Calculated properties

formula  space group  method  remark  bulk elastic modulus [GPa]
CsRbLi2Zn2S4  C2, No. 5  PET-OMat-S (machine-learned potential)  -  33
LaPd4Al3  R-3m, No. 166  HISS  -  113
Cd5Hg2S6Se  Imm2, No. 44  DFT-PBEsol  -  60
Hf2RuPd  Fm-3m, No. 225  PET-OMAD-S (machine-learned potential)  -  173
Ga6P3SbAs2  Cm, No. 8  DFT-PBEsol  -  72
Zn2SnSiAs4  I-42m, No. 121  MACE-MPA-0 (machine-learned potential)  -  66
Y3AlN  Pm-3m  DFT-PBEsol  -  95
RbY2InS4  P-6m2, No. 187  DFT-PBEsol  -  47
Bi2Ir  Fm-3m, No. 225  PET-OMAD-S (machine-learned potential)  -  105
LuZr3N4  Pm-3m, No. 221  DFT-PBEsol  -  251
SnZrSiGeO7  P1, No. 1  MACE-MPA-0 (machine-learned potential)  -  98
InGa5Sb3As3  P3m1  PET-MAD-S 1.6 (machine-learned potential)  -  55
SrIrFeB2  I-4m2, No. 119  MACE-MPA-0 (machine-learned potential)  -  88
IrCo7  Fm-3m  PET-OMat-S (machine-learned potential)  -  169
SrPtSe6  P-1, No. 2  DFT-PBEsol  -  25
B2 NiIn  -  PET-OMAD-S (machine-learned potential)  -  126
MgYAu2Cd2  P-3m1  hybrid DFT (HSE06)  -  76
NaHgI3  C2/m  PET-OMat-S (machine-learned potential)  -  10
SrZn2F6  P-31m, No. 162  DFT-PBEsol  -  73
TiSnSe4  C2/m, No. 12  r²SCAN+D3(BJ)  -  33
AgRhCu3  P2/m, No. 10  PET-OMat-S (machine-learned potential)  -  142
KRbHgTe  F-43m  SevenNet-0+D3(BJ) (machine-learned potential)  -  19
BeCdZn4S2TeSe3  P1, No. 1  DFT-PBEsol  -  65
Ti2Zn2InGa  P-6m2  DFT-PBEsol  -  114
IrPTe  P2_13, No. 198  PET-MAD-S 1.6 (machine-learned potential)  -  145
Al8Cu3Ir  P422, No. 89  DFT (LDA)  -  126
Rb2InBi  Cmcm, No. 63  DFT-PBEsol  -  12
HfZrZnIn  P4mm, No. 99  DFT-PBEsol  -  110
Ca2O2Cl3  C2/m, No. 12  MACE-MPA-0 (machine-learned potential)  doubtful: it relaxed to a cell whose proportions differ from the given one's by over 8%  24
BaCaOS  P6_3mc, No. 186  DFT-PBEsol  -  53
Mg4Sn3GeSb8  P1, No. 1  DFT-PBEsol  -  40
Ca3VO4  Cmmm, No. 65  DFT-PBEsol  not the ground state  129